First-principles data

[HSE06] AgZn2GaO4 [I-42m], V_{Ga}: (0/−) acceptor level above the valence band = 1.34 eV, (0/−) acceptor level below the conduction band = 0.30 eV
[DD-RSH-CAM] Ag2CdSnSeS3 [Cm], Ni_{Sn}: (−/2−) double acceptor level above the valence band = 0.75 eV, (−/2−) double acceptor level below the conduction band = 0.74 eV
[DD-RSH-CAM] Bi4Cu4S9 [Pnma], S vacancy, site 4c at 0.19 0.25 0.25 (remark: further charges may be stable): (0/2−) transition level above the valence band = 1.36 eV, (0/2−) transition level below the conduction band = 0.38 eV
[HSE06] chalcopyrite BeSnAs2 [I-42d], As vacancy: (+/0) donor level above the valence band = 0.35 eV, (+/0) donor level below the conduction band = 0.98 eV, (0/−) acceptor level above the valence band = 0.73 eV, (0/−) acceptor level below the conduction band = 0.60 eV
[DD-RSH-CAM] In2AlSb3 [I-4m2], V_{Sb}, Wyckoff site 2c, atomic coordinates 0, 0.5, 0.25 (remark: further charges may be stable): (+/−) transition level above the valence band = 0.32 eV, (+/−) transition level below the conduction band = 0.70 eV, (−/3−) transition level above the valence band = 0.98 eV, (−/3−) transition level below the conduction band = 0.05 eV
[HSE06] AlGeP [P3m1], Ge vacancy, site 1c at 2/3 1/3 0.65 (remark: further charges may be stable): (0/−) acceptor level above the valence band = 0.75 eV, (0/−) acceptor level below the conduction band = 0.53 eV, (−/2−) double acceptor level above the valence band = 1.20 eV, (−/2−) double acceptor level below the conduction band = 0.09 eV
[r2SCAN with HSE06 band edges] Ca2ThSi8O20 [I422], V_{O}, Wyckoff position 16k (0.05, 0.25, 0.37) (remark: further charges may be stable): (2+/0) transition level above the valence band = 3.13 eV, (2+/0) transition level below the conduction band = 3.66 eV
[DD-RSH-CAM] rutile SnO2, La_{Sn} (remark: further charges may be stable; this method failed its lab check on such levels): (+/0) donor level above the valence band = 1.57 eV, (+/0) donor level below the conduction band = 2.57 eV
[r2SCAN with HSE06 band edges] Na2PdO2 [Immm], V on Pd's site: (0/−) acceptor level above the valence band = 2.55 eV, (0/−) acceptor level below the conduction band = 0.56 eV
[r2SCAN with HSE06 band edges] tetragonal YNbO4 [I41/a], Nb_{i}: (+/0) donor level above the valence band = 4.38 eV, (+/0) donor level below the conduction band = 1.08 eV, (0/−) acceptor level above the valence band = 4.64 eV, (0/−) acceptor level below the conduction band = 0.82 eV
[r2SCAN+rVV10 with HSE06 band edges] K3OI [Pm-3m], interstitial O (remark: further charges may be stable): (0/2−) transition level above the valence band = 2.08 eV, (0/2−) transition level below the conduction band = 0.29 eV
[PBE0] rhombohedral perovskite LaAlO3, V_{Al}–H_{i} complex (remark: the host may rearrange around v_Al–H_i(+1); the host may rearrange around v_Al–H_i(0); a level of v_Al–H_i may be missing): (+/0) donor level above the valence band = 1.29 eV
[r2SCAN with HSE06 band edges] Y4Hf3O12 [P-1], Nb on Hf's site, site 2i at 0.49 0.99 0.75: (2−/3−) triple acceptor level above the valence band = 5.36 eV, (2−/3−) triple acceptor level below the conduction band = 0.76 eV
[DD-RSH-CAM] chalcopyrite CuInS2 [I-42d], interstitial S: (+/0) donor level above the valence band = 0.59 eV, (+/0) donor level below the conduction band = 1.05 eV
[HSE06] diamond cubic Si [Fd-3m], Mo_{i}: (+/0) donor level above the valence band = 0.36 eV, (+/0) donor level below the conduction band = 0.78 eV [experiment: Si (Fd-3m): defect level above the valence band = 0.28 eV (for Mo, donor, interstitial), defect level above the valence band = 0.28 eV (single crystal, for Mo, single donor, interstitial Mo, average of several groups' results)]
[r2SCAN with HSE06 band edges] TiO2(B), O_{i}: (3+/2+) triple donor level above the valence band = 0.91 eV